First-principles data

With strained cells' stresses (r²SCAN), we obtain for AlSrSiN₃ (P2₁) an input longitudinal modulus for the AMSET calculation of 308 GPa.